Calculated properties

Calculations on cubic TiSiO4 (F-43m, #216) with PBEsol+DMFT yield a largest long-lived d-shell local moment in the paramagnetic state of 0.000 μ_B and a largest instantaneous d-shell magnetic moment of 1.203 μ_B.
Calculations on neutral V_{Nb} in cubic intermetallic NbFeCo4 (F-43m, #216) (supercell size: 24 atoms) with PBEsol+DMFT yield a largest long-lived d-shell local moment in the paramagnetic state of 2.658 μ_B and a largest instantaneous d-shell magnetic moment of 2.841 μ_B.
With PBEsol+DMFT, we obtain for tetragonal Hf3Zr3TiN7 (hafnium zirconium titanium nitride) (I4mm, #107) a largest long-lived d-shell local moment in the paramagnetic state of 0.143 μ_B and a largest instantaneous d-shell magnetic moment of 1.433 μ_B.
With PBEsol+DMFT, we obtain for orthorhombic YNiO3 (yttrium nickel oxide) (Pnma, #62) (remark: doubtful: the cell's symmetry or starting geometry may have kept it from a lower structure) a largest long-lived d-shell local moment in the paramagnetic state of 0.663 μ_B and a largest instantaneous d-shell magnetic moment of 1.381 μ_B.
With PBEsol+DMFT, we obtain for rhombohedral intermetallic Mn3Ga4 (R-3m, #166) a largest long-lived d-shell local moment in the paramagnetic state of 2.830 μ_B and a largest instantaneous d-shell magnetic moment of 3.155 μ_B.
Calculations on Ta_{Se} in monoclinic CuSeO4 (C2/c, #15) (1 in every 6 substituted) with PBEsol+DMFT yield a largest long-lived d-shell local moment in the paramagnetic state of 0.852 μ_B and a largest instantaneous d-shell magnetic moment of 0.940 μ_B.
Calculations on a (001)-oriented surface of monoclinic NiV2S4 (nickel vanadium sulfide) (C2/m, #12) (10.4 Å slab) with PBEsol+DMFT yield a largest long-lived d-shell local moment in the paramagnetic state of 0.555 μ_B, a largest instantaneous d-shell magnetic moment of 1.919 μ_B and a m*/m_band of 1.591.
Calculations on a (111)-oriented film of Hf3Si (hafnium silicide) (thickness of about 7 Å, with substitution of the outermost Hf by Nb) with PBEsol+DMFT yield a largest long-lived d-shell local moment in the paramagnetic state of 0.174 μ_B and a largest instantaneous d-shell magnetic moment of 1.774 μ_B.
With PBEsol+DMFT, we obtain for cubic NiSeS (P2_13, #198) a largest long-lived d-shell local moment in the paramagnetic state of 0.320 μ_B and a largest instantaneous d-shell magnetic moment of 1.104 μ_B.
With PBEsol+DMFT, we obtain for orthorhombic CaV2O4 (calcium vanadium oxide) (Cmcm, #63) a largest long-lived d-shell local moment in the paramagnetic state of 1.915 μ_B and a largest instantaneous d-shell magnetic moment of 2.134 μ_B.
Calculations on neutral V_{Y} in tetragonal YFeC (yttrium iron carbide) (P4_2/mmc, #131) (supercell size: 24 atoms) with PBEsol+DMFT yield a largest long-lived d-shell local moment in the paramagnetic state of 1.833 μ_B and a largest instantaneous d-shell magnetic moment of 2.330 μ_B.
Calculations on CoPdPt7 (Fmm2) with PBEsol+DMFT yield a largest long-lived d-shell local moment in the paramagnetic state of 1.779 μ_B and a largest instantaneous d-shell magnetic moment of 1.990 μ_B.
With PBEsol+DMFT, we obtain for neutral O_{i} in trigonal CaInVF6 (calcium indium vanadium fluoride) (P312, #149) (supercell size: 27 atoms) a largest long-lived d-shell local moment in the paramagnetic state of 1.958 μ_B and a largest instantaneous d-shell magnetic moment of 2.105 μ_B.
With PBEsol+DMFT, we obtain for monoclinic intermetallic YNi4InAl2 (C2/m, #12) a largest long-lived d-shell local moment in the paramagnetic state of 0.057 μ_B, a largest instantaneous d-shell magnetic moment of 0.963 μ_B and a m*/m_band of 1.176.
Calculations on Heusler MgNi2Sb with PBEsol+DMFT yield a largest long-lived d-shell local moment in the paramagnetic state of 0.040 μ_B and a largest instantaneous d-shell magnetic moment of 0.864 μ_B.
Calculations on La_{Ti} in AlB2-type TiB2 (P6/mmm, #191) (1 in every 8 substituted) with PBEsol+DMFT yield a largest long-lived d-shell local moment in the paramagnetic state of 0.045 μ_B and a largest instantaneous d-shell magnetic moment of 1.549 μ_B.
With PBEsol+DMFT, we obtain for monoclinic Li2CoSnS4 (lithium cobalt tin sulfide) (Pc, #7) a largest long-lived d-shell local moment in the paramagnetic state of 2.810 μ_B and a largest instantaneous d-shell magnetic moment of 2.853 μ_B.
With PBEsol+DMFT, we obtain for orthorhombic intermetallic Co2PtNi4 (Imm2, #44) a largest long-lived d-shell local moment in the paramagnetic state of 1.271 μ_B, a largest instantaneous d-shell magnetic moment of 1.761 μ_B and a m*/m_band of 2.600.
With PBEsol+DMFT, we obtain for a (110)-oriented surface of tetragonal intermetallic TaRuAu (I4mm, #107) (4.7 Å slab) a largest long-lived d-shell local moment in the paramagnetic state of 0.121 μ_B, a largest instantaneous d-shell magnetic moment of 1.520 μ_B and a m*/m_band of 1.078.
With PBEsol+DMFT, we obtain for tetragonal intermetallic CoPtZn2 (P4/mmm, #123) a largest long-lived d-shell local moment in the paramagnetic state of 0.952 μ_B and a largest instantaneous d-shell magnetic moment of 1.553 μ_B.
Calculations on Sr_{Ba} (site 1 of 2) in trigonal NaBa3Ru2O9 (sodium barium ruthenium oxide) (P-3m1, #164) (1 in every 6 substituted) with PBEsol+DMFT yield a largest long-lived d-shell local moment in the paramagnetic state of 1.433 μ_B and a largest instantaneous d-shell magnetic moment of 2.118 μ_B.
Calculations on KMnF3 (Pnma) with PBEsol+DMFT (remark: not the ground state) yield a largest long-lived d-shell local moment in the paramagnetic state of 4.912 μ_B and a largest instantaneous d-shell magnetic moment of 4.920 μ_B.
With PBEsol+DMFT, we obtain for monoclinic Ni2AlB2 (nickel aluminum boride) (P2/m, #10) a largest long-lived d-shell local moment in the paramagnetic state of 0.000 μ_B, a largest instantaneous d-shell magnetic moment of 1.016 μ_B and a m*/m_band of 1.114.
With PBEsol+DMFT, we obtain for orthorhombic intermetallic ScCo2Zn (Cmcm, #63) a largest long-lived d-shell local moment in the paramagnetic state of 0.233 μ_B, a largest instantaneous d-shell magnetic moment of 1.375 μ_B and a m*/m_band of 1.498.